At the r2SCAN level, VLiRb2O4 (space group Cmc21, no. 36) shows a gap slope with pressure of 15.7 meV/GPa, a calculated gap slope with log volume of -0.59 eV, a calculated least direct gap slope with log volume of -0.60 eV and a hydrostatic bulk modulus of 37.6 GPa.
At the r2SCAN level, Zn2GdNdAs2O2 (space group P4mm, no. 99) shows a nearest neighbours (Gd–O) of 2.28 Å, a nearest neighbours (Nd–O) of 2.34 Å and a nearest neighbours (Zn–As) of 2.54 Å.
According to r2SCAN, BaRu2P2 (space group I4/mmm) has a unscreened plasma energy of free electrons of 3.35 eV, a least unscreened plasma energy over polarisations of 2.60 eV, a lowest plasmon of 13.78 eV, a sunlight absorbed by an opaque piece of 55 %, a daylight through a 10 nm film of 35 % and a width of hyperbolic range of 0.02 eV.
According to r2SCAN, Zr4NiSi (space group I422) has an energy of formation of -0.52 eV per atom.
At the r2SCAN level, LaRhSn (space group C2/m) shows an interband ε2 (3 eV) of 14 and an interband ε2 (5 eV) of 9.6.
According to HSE06, Sr3Mn2TiO9 (space group P-3m1) has a sizes of the largest moments within atomic spheres (Mn) of 2.55 μB.
According to r2SCAN, MoTbB4 (space group Pbam, no. 55) has a distance to the next valence band of 0.00 eV.
According to r2SCAN, Pb2ZrTiO6 (space group Cm) has a hole mass (at 4° from the normal to the ab plane) of 0.37 m_e, a hole mass (at 4° from a) of 0.91 m_e and a hole mass (along b) of 1.1 m_e.